Compound & Symmetry & Case & Functional & Remark & Result & expt. \\
\hline
GeSe2 & I-42d & S substituting for Se, 1 in 32 & r²SCAN & - & substitution energy E_sub -0.13 eV & - \\
Ba2HgSbBi & Cmc21 & selenium dopant on an antimony site, 1-in-6 replacement & r²SCAN & doubtful & substitution energy E_sub -1.62 eV & - \\
Ba3SiCl2 & Immm & selenium dopant on a chlorine site, 1-in-10 replacement & r²SCAN & - & computed ε(lowest unoccupied) − ε(highest occupied) 0.000 eV & - \\
Sr2Bi2O5 & P21/c & Cd substituting for Bi, 1 in 8 & PET-MAD-S 1.6 (machine-learned potential) & - & substitution energy E_sub 1.60 eV & - \\
rhombohedral BaTiO3 & - & molybdenum dopant on a titanium site, 1-in-7 replacement & HSE & - & computed largest E_g near the Fermi energy 2.698 eV; computed ε(lowest unoccupied) − ε(highest occupied) 0.000 eV & undoped BaTiO3 (perovskite, P4mm): band gap = 3.3 eV (approximate) \\
TiTaMo4 & Cmmm & (100) surface, 8.9 Å film & v2-sregTM & doubtful & electronic DOS in a window of about ±0.2 eV centered on the Fermi energy 0.839 states/eV per atom & - \\
Sc3In2Ga2N7 & R3m & - & r²SCAN+SOC & - & formation energy from the elements -0.92 eV per atom & - \\
Cd3ZnSTe3(11-20) slab & R3m & d_slab = 6.6 Å & GGA-PBEsol & - & specific surface energy 0.29 J m⁻² & - \\
ordered Sn0.125Ge0.625Si0.25 & Pmm2 & neutral missing germanium atom (next to 3 Ge and 1 Si), 32-atom supercell & HSE & - & computed ε(lowest unoccupied) − ε(highest occupied) 0.000 eV & - \\
HfRhP & P31m & neutral missing phosphorus atom (next to 3 Hf and 6 Rh), 27-atom simulation cell, with respect to the elemental phases & SG4 & - & ΔE_f 2.13 eV & - \\
beta-KSiH3 & Pnma & neutral Si vacancy, 40-atom cell, from the pure elements & GGA-PBEsol & - & ΔE_f 0.89 eV & - \\
BaIrAs2 & Cmcm & - & SOGGA & doubtful: it includes the strain energy of another functional's geometry & formation energy from the elements -0.72 eV per atom & - \\
CaZnGe(11-20) slab & P63/mmc & d_slab = 4.2 Å & GGA-PBEsol & - & electron work function 3.33 eV & - \\
PdHg(001) slab & P213 & d_slab = 5.2 Å & HSE & doubtful & electronic DOS in a window of about ±0.2 eV centered on the Fermi energy 0.291 states/eV per atom & - \\
Mg2ZnO3 & Ama2 & - & DD-RSH-CAM & - & computed largest E_g near the Fermi energy 6.072 eV; computed ε(lowest unoccupied) − ε(highest occupied) 6.072 eV & - \\
Rh2Ga5 & P-1 & neutral missing rhodium atom, Ga-rich limit, 28-atom supercell & r²SCAN & - & ΔE_f 0.57 eV & - \\
Zr2MnCu & P4/mmm & - & GGA-PBEsol & - & θ_D from the mean sound velocity 279.0 K & - \\
Sc4ZrTaCo6 & I4/mmm & - & r²SCAN & - & calculated density 7.163 g/cm^3; mean nearest-neighbour distance 2.683 Å; length of lattice vector a 4.439 Å; lattice parameter c 18.96 Å; mean separation ⟨d⟩ between zirconium and its 8 closest neighbors 2.655 Å; mean separation ⟨d⟩ between tantalum and its 8 closest neighbors 2.655 Å & - \\
Au2Cu3 & I4/mmm & - & GGA-PBEsol & - & V/N 13.6 A^3/atom & - \\
ZrGe3(001) slab & Cmcm & d_slab = 7.6 Å & DFT-LDA & - & electron work function 4.44 eV & - \\
La2AgCu & P4/mmm & - & GGA-PBEsol & - & K_0 57 GPa & - \\
Li2CaAg2P2(10-11) slab & R-3m & d_slab = 10.9 Å & r²SCAN & - & E_vac − E_VBM 3.63 eV & - \\
Sc7BCl12 & R-3 & titanium dopant on a scandium site (next to 6 Cl), 1-in-14 replacement & HSE & doubtful: the cells may be in different spin or electronic states, so their differences needn't come from the stated change & electronic DOS in a window of about ±0.4 eV centered on the Fermi energy 0.087 states/eV per atom; spin polarisation near the Fermi level 0.90 %; total spin magnetic moment of the cell 3 Bohr magnetons & - \\
KNa2SbCl6 & R3 & Mg substituting for Na (site 1 of 2), 1 in 8 & GGA-PBEsol & - & length of lattice vector a 7.111 Å; lattice parameter c 19.01 Å; average distance from the dopant site to its 6 nearest neighbors 2.518 Å; change in cell volume per atom -1.322 % & - \\
SnTe & Pnma & - & r²SCAN+rVV10 & - & formation energy from the elements -0.27 eV per atom & SnTe (Fm-3m): formation enthalpy = -60.7 kJ/mol (298 K) \\
KCr4O8 & I4/m & iron dopant on a chromium site, 12.5% Fe doping & r²SCAN & doubtful: the run may have ended in a false, metastable or unconverged electronic or spin state & total spin magnetic moment of the cell 20 Bohr magnetons; maximum site-projected spin moment 3.267 Bohr magnetons & - \\
Zr6BiSb & Pm-3 & silver dopant on a bismuth site, 1-in-4 replacement & r²SCAN+SOC & - & substitution energy E_sub 0.83 eV & - \\
KLiPdCl6 & P312 & bromine dopant on a chlorine site, 1-in-36 replacement & HSE & - & substitution energy E_sub 0.25 eV & - \\
YSc3CNS2 & C2/m & - & GGA-PBEsol & - & V/N 15.3 A^3/atom & - \\
ordered CdS0.4Se0.6(11-20) slab & R3m & d_slab = 6.3 Å & GGA-PBEsol & - & electron affinity 4.14 eV & - \\
CrAlF6 & P-31c & neutral missing fluorine atom, 48-atom supercell & DD-r²SCANH & - & computed ε(lowest unoccupied) − ε(highest occupied) 5.517 eV; total spin magnetic moment of the cell 19 Bohr magnetons; maximum site-projected spin moment 3.307 Bohr magnetons & - \\
Ba2Pt3Ga & Pmm2 & Ge substituting for Ga, 1 in 4 & r²SCAN & - & length of lattice vector a 4.279 Å; b-axis length 4.617 Å; lattice parameter c 7.941 Å; average distance from the dopant site to its 3 nearest neighbors 2.436 Å; change in cell volume per atom -0.150 % & - \\